Calculated properties

Cl substituting for Te (next to 4 Hg) in HgZnTe2 (P3m1) (1 in 16) was studied in HSE06, where its computed largest energy gap near the Fermi level equals 0.539 eV and its computed HOMO-LUMO gap equals 0.000 eV.

a Ba1 Mg2 O3(100) slab (#71) (3.5 Å thick film) was studied in r2SCAN+D3(BJ), where its ionisation energy equals 4.44 eV.